## FeIn31Sn16Se16 (P2)
r²SCAN+rVV10 results
shear modulus: 17 GPa
modulus of elasticity in tension: 44 GPa